Crystal, Space group, Functional, Formation energy from the elements [eV/atom]
WCaON2, Pmc21, r2SCAN, -1.6
Pd3MnCa2Ge4, P-4m2, r2SCAN, -0.6
Nb2ScGe2, P4/mbm, r2SCAN, -0.6
SnLa3As, Pnma, r2SCAN+rVV10, -1.1
Cu3LuS3, R-3, r2SCAN, -1.0
TcI3Br, P21/m, r2SCAN+rVV10, -0.3
RhWTaTi, F-43m, r2SCAN, -0.4
SnInAu2Ba, I-4m2, r2SCAN, -0.6
AcSi3N5, P212121, r2SCAN, -1.5
WZrBaO6, P-31c, r2SCAN, -3.1
K4RuH6, R-3c, r2SCAN, -0.3
NpCeSr2N4, P2/m, r2SCAN, -1.4
InAu3Ba4, Pmm2, r2SCAN, -0.7
CuCsS, Pnma, r2SCAN+rVV10, -0.9
MnMgTlBr5, C2/c, r2SCAN+U+rVV10, -1.3
VCo5Al4, P4/mmm, r2SCAN, -0.5
YI2, R3m, r2SCAN+rVV10, -1.5
TlPbMnBr5, C2/c, r2SCAN+U+rVV10, -1.0
Mn6O5F7, P1, r2SCAN+U, -2.4
AgPtBa3, Cmmm, r2SCAN, -0.5
Cs6H3IBr2, C2/m, r2SCAN+rVV10, -1.1
Sn3In4Mg, Immm, r2SCAN, 0.1
NaKCsAs, P-3m1, r2SCAN+rVV10, -0.5
Bi2Sc4N, I4/mmm, r2SCAN, -1.1